Within r2SCAN+SOC, the neutral Vac_Y defect in cubic YPo (Fm-3m) (yttrium-rich, 32 atoms/cell) (remark: doubtful: it includes the strain energy of another functional's geometry) is found to have an E_form of -0.7 eV.
The neutral Va_N defect (next to 3 Ti, 1 V and 2 Zr) in orthorhombic VTi2ZrN4 (F222) (supercell size: 32 atoms, reference: pure elements) was studied in r2SCAN+rVV10 (remark: doubtful: it includes the strain energy of another functional's geometry), where its E_form equals 3.2 eV.